With DFT (r2SCAN), we obtain for Mo6Fe3RhN2 (space group P21) a site moments (Rh) of 0.19 μB. Calculations on Zr3Fe8Al (space group P3m1) with DFT (r2SCAN) yield a site moments (Al) of -0.15 μB. With DFT (r2SCAN), we obtain for Ba12Sr6Ca (space group R-3) a site moments (Sr) of 0.05 μB and a site moments (Ca) of -0.17 μB. Calculations on Fr3Mn2Br8 (space group R-3m) with r²SCAN+U+rVV10 yield a site moments (Mn) of 4.24 μB.